According to HSE, cubic Cs2NaCdF6 (Fm-3m) has a computed electronic band gap of 0.49 eV.
According to r²SCAN with HSE06 band edges, a Cl substitutional on O (Cl_O) in stibiocolumbite (NbSbO4) (site 4a at 0.08 0.7 0.44, in the growth that favours it most) (remark: further charges may be stable) has an E_form (EF at midgap) of 0.87 eV.